Simulation summary

a Ge dangling bond (backed by three Ge) near the interface of SiO2 on Ge(001), 1.1 Å into the Ge from interface 2, total charge 0, reaction: Ge• + H2O → Ge-OH + H by LC-ωPBE (remark: one path at one site in one model; the released atom ends up bonded, not free; not checked against measurements) -> IS energy referenced to the separated reactants, neutral dangling bond and gas-phase H₂O -0.22 eV, EFS − E(DB⁰) − E(H₂O, gas) 0.76 eV
near-interface Ga dangling bond backed by three As, HfO₂ on GaAs(110), 1.0 Å into the GaAs from interface 2, the lower (110) face of GaAs against HfO2, total charge 0, reaction: Ga• + H2O → Ga-OH + H by LC-ωPBE (remark: one path at one site in one model; the dangling bond's spin starts on another atom; the released atom ends up bonded, not free; the reactants have a lower arrangement; not checked against measurements) -> IS energy referenced to the separated reactants, neutral dangling bond and gas-phase H₂O 0.11 eV